Task: estimate the r2SCAN result for orthorhombic CsMoO₆Pa [#74].
Answer: mean Bader charge (Cs) 0.92 e, mean Bader charge (Pa) 3.01 e, mean Bader charge (Mo) 2.94 e and mean Bader charge (O) -1.14 e

Q: What does r2SCAN give for cubic CLa₆Sn₂ [#225]?
A: The volume is 30.0 Å³/atom.

Task: estimate the r2SCAN+rVV10 result for triclinic C₈H₁₆Cl₂N₂OPtS [#2].
Answer: energy above hull 242 meV/atom, cohesive energy 4.21 eV/atom, density 2.44 g/cm³ and formation energy with spin-orbit coupling -0.229 eV/atom

Task: estimate the r2SCAN result for tetragonal Ga₂NiRh [#123].
Answer: electrons per atom (filled shells, Ga 4p) 2.2 and band centre from the Fermi level (filled shells, Ga 4p) -4.84 eV

Q: What does r2SCAN give for Nb2MnSi3 [P63/mmc]?
A: The bulk modulus is 211 GPa.

Q: What does r2SCAN give for Y4Co2Sn5 [C2/m]?
A: The nearest neighbours (Co–Sn) is 2.58 Å, the nearest neighbours (Y–Co) is 3.05 Å and the nearest neighbours (Y–Sn) is 3.13 Å.

Q: What does r2SCAN give for tetragonal AgBa₂In₄Pt₃ [#115]?
A: The interband ε2 (0.5 eV) is 69, the interband ε2 (0.75 eV) is 44, the interband ε2 (1 eV) is 28, the interband ε2 (1.25 eV) is 26, the interband ε2 (1.5 eV) is 23 and the interband ε2 (2 eV) is 15.

Task: estimate the r2SCAN result for Hf3Pd4Al [P4/mmm].
Answer: states at Fermi level with spin-orbit coupling 0.63 per eV per atom